| crystal | case | theory | remark | result |
|---|---|---|---|---|
| surface reaction RuO2_ads → RuO_ads + O_ads on single-crystal Ru(10-15) | - | harmonic transition-state theory on rev-vdW-DF2 | this method missed its lab check on barriers | log10 kf(200 °C) in s⁻¹ 9.1; log10 kf(300 °C) in s⁻¹ 9.7; log10 kf(400 °C) in s⁻¹ 10.2; log10(k_rev/s⁻¹) at 300 °C, per site at unit coverages 4.9; log10 of the reactive sticking coefficient at 300 °C 0.0 |
| the reaction MoO2Br2* → MoO2Br* + Br* on Mo(110) precovered with 6.2 O per nm² | 1.12 nm² cell | harmonic transition-state theory on r²SCAN+rVV10//rev-vdW-DF2 | the same calculation in rev-vdW-DF2 missed its lab check on clean surfaces' barriers; the layer rearranges into a higher form than its reference, and a lower one may exist; it may split as it lands; may be too fast, as any rise to the separated fragments isn't counted | log10 kf(200 °C) in s⁻¹ 8.5; log10 kf(300 °C) in s⁻¹ 9.1; log10 kf(400 °C) in s⁻¹ 9.6 |
| elementary step cyclo[CCH2CH2CHCHCH2CHCH]* + O* -> cyclo[CCCH2CH2CHCHCH2CH]* + OH* on the Rh(211) surface | - | harmonic transition-state theory on optB88-vdW//rev-vdW-DF2 | the same calculation in rev-vdW-DF2 missed its lab check on barriers | log₁₀(k1/s⁻¹), forward step, per site with θ = 1 for each adsorbed reactant, T = 200 °C 0.9; log₁₀(k1/s⁻¹), forward step, per site with θ = 1 for each adsorbed reactant, T = 300 °C 3.0; log₁₀(k1/s⁻¹), forward step, per site with θ = 1 for each adsorbed reactant, T = 400 °C 4.5; log10(k_rev/s⁻¹) at 300 °C, per site at unit coverages 0.6 |
| fragmentation of surface-bound SiClCH3 into surface-bound CH3 and SiCl on the Si-terminated (021) plane of C49-type TiSi2 (a shortest, b longest) | - | harmonic transition-state theory on optB88-vdW//rev-vdW-DF2 | the same calculation in rev-vdW-DF2 missed its lab check on barriers | log10 kf(200 °C) in s⁻¹ -0.4; log10 kf(300 °C) in s⁻¹ 1.8; log10 kf(400 °C) in s⁻¹ 3.4; log10(k_rev/s⁻¹) at 300 °C, per site at unit coverages -1.0 |
| CHCC_ads → CCC_ads + H_ads on silicon-terminated NbSi2(10-12) | - | harmonic transition-state theory on optB88-vdW//rev-vdW-DF2 | the same calculation in rev-vdW-DF2 missed its lab check on barriers; the surface itself rearranges | log10 kf(200 °C) in s⁻¹ 1.7; log10 kf(300 °C) in s⁻¹ 3.6; log10 kf(400 °C) in s⁻¹ 5.0; log10(k_rev/s⁻¹) at 300 °C, per site at unit coverages 4.8 |
| decomposition of CH2CH* to CH2* + CH* on the Si-terminated (10-11) facet of hexagonal-phase MoSi2 | - | harmonic transition-state theory on optB88-vdW//rev-vdW-DF2 | the same calculation in rev-vdW-DF2 missed its lab check on barriers | log10 kf(200 °C) in s⁻¹ 2.8; log10 kf(300 °C) in s⁻¹ 4.6; log10 kf(400 °C) in s⁻¹ 5.9; log10(k_rev/s⁻¹) at 300 °C, per site at unit coverages 3.3 |
| CH3NH(ads) → CH3(ads) + NH(ads) on Ir(111) | - | harmonic transition-state theory on r²SCAN+rVV10//rev-vdW-DF2 | the same calculation in rev-vdW-DF2 missed its lab check on barriers | log10 kf(200 °C) in s⁻¹ -4.4; log10 kf(300 °C) in s⁻¹ -1.3; log10 kf(400 °C) in s⁻¹ 0.9; log10(k_rev/s⁻¹) at 300 °C, per site at unit coverages -5.9 |
| the reaction CH3* → CH2* + H* on W(110) | - | harmonic transition-state theory on rev-vdW-DF2 | this method missed its lab check on barriers | log10 kf(200 °C) in s⁻¹ 8.5; log10 kf(300 °C) in s⁻¹ 9.3; log10 kf(400 °C) in s⁻¹ 10.0; log10(k_rev/s⁻¹) at 300 °C, per site at unit coverages 4.5 |
| ScHI2* + H* → ScI2* + H2* step on the (111) surface of Al3Sc with mixed Al/Sc termination | - | harmonic transition-state theory on optB88-vdW//rev-vdW-DF2 | the same calculation in rev-vdW-DF2 missed its lab check on barriers; the saddle is only one stage's, and another may be higher; DFT didn't follow the whole path | log₁₀(k1/s⁻¹), forward step, per site with θ = 1 for each adsorbed reactant, T = 200 °C 4.5; log₁₀(k1/s⁻¹), forward step, per site with θ = 1 for each adsorbed reactant, T = 300 °C 6.1; log₁₀(k1/s⁻¹), forward step, per site with θ = 1 for each adsorbed reactant, T = 400 °C 7.2; log10(k_rev/s⁻¹) at 300 °C, per site at unit coverages 10.5 |